Calculated properties

crystal & system & functional & remark & l = 0 component of the spin population in the atom's PAW augmentation sphere [electrons] & spin-up minus spin-down p occupancy of the atom's PAW sphere [electrons] & d-projected spin population within the atomic PAW sphere [electrons] \\
\hline
a-InGaZnO$_4$ obtained at a quenching rate of 270 K ps⁻¹ & Ga atom (neighbours O at 1.78, 1.83 and 1.88 Å; H at 2.08 Å; nearest metal In at 2.72 Å; 2.08 Å from the defect) at an O vacancy holding one H (charge 0; as H on metal; the missing O was bonded to 2 In and 1 Ga; nearest metals In at 2.0 Å, In at 2.1 Å, Ga at 2.2 Å, Ga at 3.4 Å and In at 3.5 Å) & LAK on r2SCAN geometries & a learned potential made the glass; the structure isn't a minimum in HSE06; this form is never the stable one in HSE06 & 0.025 & 0.045 & 0.016 \\
amorphous Ga-Zn-O with Ga:Zn = 1:5 & Ga atom (neighbours O at 1.85, 1.86 and 1.88 Å; nearest metal Zn at 2.89 Å; 1.75 Å from the defect) with the most spin in its sphere at an O vacancy with one H 2.4 Å away (charge 0; as H on metal; the missing O was bonded to 1 Ga and 3 Zn; the metals nearest to the vacant site are Ga at 1.7 Å, Zn at 2.1 Å, Zn at 2.1 Å, Zn at 2.5 Å and Ga at 3.2 Å) & HSE06 on r2SCAN geometries & a learned potential made the glass; this form is never the stable one in HSE06 & 0.117 & 0.121 & 0.007 \\